When titanium diantimonide(101) surface (space group I4/mcm, tetragonal) (4.4 Å thick) is calculated with r²SCAN, the calculated Eg is 0.00 eV.
We ran LDA (VWN) on AgCd (space group Pm-3m, cubic) and found that its N(E) within ~0.4 eV of EF is 0.250 states/eV per atom.
We ran HSE on a neutral native zirconium interstitial in ordered Hf₀.₇₅Zr₀.₂₅O₂ (space group P-4m2, tetragonal) (cell size N_atoms = 48) and found that its calculated largest gap near EF is 3.171 eV and its calculated energy of the lowest unoccupied state relative to the highest occupied state is 1.493 eV.
When ordered AlP₀.₂₅As₀.₇₅(010) surface (space group Cm, monoclinic) (9.9 Å thick) is calculated with PBE0@PBE, the IP is 6.29 eV.
We ran r²SCAN on neutral germanium on the tellurium site (site 2 of 2) in Ge₇SeTe₆ (space group R3, rhombohedral) (cell size N_atoms = 28) and found that its calculated largest gap near EF is 0.440 eV and its calculated energy of the lowest unoccupied state relative to the highest occupied state is 0.000 eV.
We ran r2SCAN+D3(BJ) on a two-dimensional crystal of 1T-titanium diselenide (N = 3 layers) and found that its cleaving energy is 0.43 J/m2.
We ran PET-MAD-S 1.6+D3(BJ) (machine-learned potential) on ordered In₀.₅Al₀.₁₂₅Ga₀.₃₇₅Sb (space group I-4m2, tetragonal) and found that its Voigt–Reuss–Hill shear modulus is 23.46 GPa, its E_VRH is 60.26 GPa, its maximum zone-centre vibrational frequency of the computational cell is 304.6 1/cm, its formation energy referenced to the P-4m2 phases of InAlSb₂ and InGaSb₂ is 0.768 meV atom⁻¹, its isotropic Poisson ratio (VRH) is 0.284 and its empirically estimated Vickers hardness is 3.543 GPa.
When the (110) surface of LiAgCl2 (space group P4/mmm) (5.3 Å film) is calculated with GGA-PBEsol, the IP is 5.40 eV.